First-principles data

Formula	Symmetry	Theory	Remark	Longitudinal wave speed c_L in a polycrystal [km/s]	S-wave velocity of the polycrystalline material [km/s]	Debye temperature derived from elastic moduli [K]
CaAg5	F-43m	MACE-MPA-0 (machine-learned potential)	-	3.446	1.754	212.8
Ca3LaFe4C4	I4mm	DFT (PBEsol)	-	5.056	3.008	394.7
LaSi3Ge2	Imm2	DFT (PBEsol)	-	5.176	2.879	357.9
BaSrCoNiO6	F-43m	PET-OMat-S (machine-learned potential)	-	5.728	2.966	428.4
La3SnO	Pm-3m	SevenNet-l3i5 (machine-learned potential)	-	3.447	1.535	174.0
TaV5Sn6	Immm	DFT (PBEsol)	-	5.254	3.013	367.8
ordered Ba0.25Sr0.25Ca0.5AuZn	C2/m	r2SCAN meta-GGA	-	3.021	1.331	155.1
TiNiCuAl	F-43m	MACE-MPA-0 (machine-learned potential)	-	6.088	3.100	437.5
MoPdNi4	F-43m	PET-OMat-S (machine-learned potential)	-	5.966	3.239	468.7
TaNbV	Imma	HSE06 hybrid DFT	-	5.117	2.304	303.5
La3Y3MgIn2Al3	Imm2	DFT (PBEsol)	-	4.283	2.420	270.1
NbW3Mo6	Amm2	DFT (PBEsol)	doubtful: it relaxed to a cell whose proportions differ from the given one's by over 8%	5.938	3.168	421.5
ordered Cs0.5Rb0.5I0.5Br0.5	Imm2	vdW-DF-cx	-	2.278	1.158	106.8
ordered Sn0.25Si0.625Ge0.125	Pm	DFT (PBEsol)	-	5.718	3.329	382.8
Zn2Cd2STe3	C2	HSE06 hybrid DFT	-	3.710	1.928	208.2
HfFeIrIn	F-43m	PET-OMat-S (machine-learned potential)	-	4.453	2.396	314.1
Ti3MgC	Pm-3m	PET-OMAD-S (machine-learned potential)	-	7.891	4.572	613.6
BaSrAuP	F-43m	PET-MAD-S 1.6 (machine-learned potential)	-	3.394	1.891	205.3
Cr8AlIn	P-1	DFT (PBEsol)	not the ground state; doubtful: it relaxed to a cell whose proportions differ from the given one's by over 8%	6.995	3.782	545.2
NaCdBi	F-43m	MACE-MPA-0 (machine-learned potential)	-	2.528	1.276	135.7
InGaS2	Pmn21	DFT-LDA	-	4.002	2.360	284.7
YCu3Ga2	Cmmm	DFT (PBEsol)	-	5.103	2.818	377.5
NbTa2W3	P2/m	DFT (PBEsol)	-	4.664	2.199	289.6
Rb2PbZnF6	Fm-3m	PET-MAD-S 1.6 (machine-learned potential)	-	4.019	1.958	252.9